Simulation summary

formula  space group  case  functional  remark  result
Zn7S2Te5  R3m  -  Stillinger-Weber (force field)  -  G_VRH 30.26 GPa; E_Hill 80.44 GPa; second-order elastic constant C11 137.0 GPa; second-order elastic constant C12 67.32 GPa; second-order elastic constant C13 49.52 GPa; second-order elastic constant C33 108.4 GPa
Sn₂MgSb₂  No. 36  -  OFR2  doubtful  density of states within about 0.2 eV of the Fermi energy 0.169 states/eV per atom
MoCrAs₂  No. 26  -  PBEsol  -  volume 14.7 Å³/atom
HgCu₂SiSeTe₃  No. 8  (010) face, d_slab = 12.8 Å  PBEsol  doubtful: the cells may differ in a second way, such as a distortion that only some of them made, so their differences needn't come from the stated change  calculated bandgap 0.42 eV
Au₃Pd₄Ti₄  No. 139  -  PET-OMat-S (machine-learned potential)  -  formation energy per atom -0.59 eV per atom
La5Ir2Zn5  C2/m  (100) surface, 5.7 Å film  r²SCAN  -  electron work function 2.62 eV
Ge₂SiC  No. 6  neutral Ge vacancy (VGe) (site 2 of 6), cell size N_atoms = 24  HSE06  -  density of states within about 0.4 eV of the Fermi energy 0.110 states/eV per atom
ZrB₂  No. 164  Mo-on-Zr substitution (MoZr), 1-in-18 replacement  r²SCAN  -  lattice parameter a 3.158 Å; lattice constant c 3.538 Å; average nearest-neighbor distance at the 12-coordinate dopant site 2.520 Å; ΔV/V (per-atom volumes) -0.958 %